Computed values

[PET-OMat-S (machine-learned potential)] Ti2ReRu (space group Fm-3m) (remark: without LO-TO splitting): highest zone-center phonon = 283 cm⁻¹
[GW (G0W0@PBE)] cubic GaN: theoretical band gap = 2.6 eV; vs experimental value: band gap 3.23 eV (cubic, 300 K)
[DFT-LDA] SrHgPBr (space group Pmm2), +2% [010] uniaxial strain: theoretical band gap = 0.3 eV
[DFT (PBEsol)] MgSnCSe (space group R3m), -2.4% [11-20] uniaxial strain (remark: without LO-TO splitting): highest zone-center phonon = 636 cm⁻¹
[DFT (r2SCAN)] rock-salt AgBr: Poisson's ratio (Hill average) = 0.398, longitudinal speed of sound in a polycrystal = 3.032 km/s, transverse speed of sound in a polycrystal = 1.249 km/s, elastic Debye temperature = 145.5 K; vs experimental value: Poisson's ratio 0.397 (NaCl type, polycrystal, Voigt average from single-crystal elastic constants), longitudinal speed of sound 3.06 km/s (low temperature, LA phonon velocity near zone centre), Debye temperature 144 K (298 K, calorimetric, room temperature fit)
[GW (G0W0@PBE)] ZrPtGe (space group F-43m), at 2 GPa: theoretical smallest direct gap = 2.479 eV
[DFT-LDA] TiSnSe₄ (space group P-3m1) (remark: doubtful: it includes the strain energy of another functional's geometry): formation energy = -0.7 eV per atom
[DFT (PBE)] WTiO₄ (space group Cmmm), biaxially strained by +3% in the (010) plane: density of states within about 0.2 eV of the Fermi level = 0.710 states/eV per atom
[DFT (PBE)] Ag₃CuIn₂Sn₂ (space group Pm), biaxially strained by +1.6% in the (100) plane: volume = 22 Å³ per atom
[DFT-LDA] Zr₃GeO₈ (space group Pmm2): formation energy = -3.3 eV per atom
[DFT (PBE)] Pb5Zr3Hf2O15 (space group R3m), on the lattice of Pb5Zr3Ti2O15: mean distance to the nearest neighbour = 2.111 Å, mean distance from the Hf site to its first shell of neighbours = 2.051 Å
[RPBE] pyrite-type PdS₂ (space group Pa-3): density of states within about 0.4 eV of the Fermi level = 0.569 states/eV per atom
[DFT (PBE)] HfWV₂Si₄ (space group Pm): volume = 15 Å³ per atom
[DFT (PBE)] Ni₄GeSi₃ (space group R3), biaxially strained by +0.5% in the (0001) plane: lattice constant a = 6.466 Å, lattice constant c = 7.971 Å, density = 6.759 g/cm³, mean distance to the nearest neighbour = 2.387 Å, shortest distance from Ni to its first shell of neighbours = 2.369 Å, longest distance from Ni to its first shell of neighbours = 2.890 Å
[DFT (PBEsol)] ilmenite-type CdSnO₃: formation energy = -1.5 eV per atom
[PET-OMAD-S (machine-learned potential)] InGa3O6 (space group R3), +1.5% uniaxial strain along [0001], other dimensions held: energy relative to the unstrained cell = 2.061 meV/atom, uniaxial stress, positive in tension = 4.126 GPa